Within ωB97M-V//r²SCAN+rVV10 with a CCSD(T) cluster correction, the reaction SiH3CH3(g) + H* → SiH2CH3* + H2(g) (exchange with a surface group; the two bonds swap partners) at a surface Si atom on H-covered Si(111) (1.15 nm² cell) (remark: not checked against measurements) is found to have a ΔE‡ (from the adsorbed state) of 2.79 eV, a ΔE$_{TS}$ with reactants at infinite separation as reference of 2.58 eV, an activation energy of the reverse reaction starting from the adsorbed products of 2.83 eV and an overall activation energy, largest rise from any state to a later one, with desorption included of 2.79 eV. The reaction H* + H* → H2(g) (recombinative desorption) at two neighbouring top atoms (Ge-H and Sn-H) on H-covered Ge(111) (1.25 nm² cell) was studied in rev-vdW-DF2//r²SCAN+rVV10 (remark: r2SCAN+rVV10 missed its lab check on barriers), where its barrier height equals 1.15 eV and its activation energy of the reverse reaction starting from the adsorbed products equals 0.47 eV.